Calculated properties

(010) Ge$_2$LaNi surface in Cmcm, Ge-terminated, with La beneath by r2SCAN -> surface energy 1.42 J/m2
N$_2$TiZr in P4/mmm, dilute Al dopant by r2SCAN (remark: it replaces Zr) -> heat of solution at saturation 1.05 eV, change of volume -7.8 Å³ per solute atom
(001) Al$_2$As$_4$Eu$_3$ surface in C2/c, terminated by half a layer of Eu, with Al beneath by r²SCAN+rVV10 -> work function 2.81 eV
H$_6$NaRuY in F-43m, V$_\text{Y}$ by r²SCAN with HSE06 band edges (remark: further charges may be stable) -> transition level above valence band (+3/+2) 0.37 eV, transition level below conduction band (+3/+2) 3.58 eV, transition level above valence band (+2/+1) 1.02 eV, transition level below conduction band (+2/+1) 2.93 eV, transition level above valence band (+1/0) 1.43 eV, transition level below conduction band (+1/0) 2.51 eV
(010) AlGa$_3$ surface in Cmmm, terminated by half a layer of GaAl, with 2 Ga beneath by r2SCAN -> work function 4.27 eV
CdIn4Sb4S in R3m, (0001) surface, ending in Cd over S and, on the other side, ending in Sb over In, Sb, In, Sb, In and Sb by r²SCAN+rVV10 -> mean surface energy 0.86 J/m², mean tensile surface stress averaged over directions -0.1 N/m
Bi$_2$O$_{1.875}$S$_{1.125}$ in P2$_1$/c, random solid solution by HSE06 (remark: The cell didn't keep the structure that is given, since its atoms moved up to 2.2 Å from their sites, so its values are those of a distorted form) -> calculated band gap with spin-orbit coupling 2.06 eV
anti-Ruddlesden–Popper Bi$_2$Ca$_4$O, O$_\text{i}$ by r²SCAN+rVV10 with HSE06 band edges (remark: further charges may be stable) -> transition level above valence band (0/-2) 0.50 eV, transition level below conduction band (0/-2) 0.93 eV